{"formula": "ZrTa2Zn", "sg": "Pmma", "xc": "DFT (r2SCAN)", "energy of formation [eV/atom]": -0.15}
{"formula": "Tl2MoSe4", "sg": "P-62m", "xc": "DFT (r2SCAN)", "density [g/cm³]": 6.79, "energy above competing phases [meV/atom]": 239, "cohesive energy [eV/atom]": 3.14, "states at Fermi level [per eV per atom]": 0.56}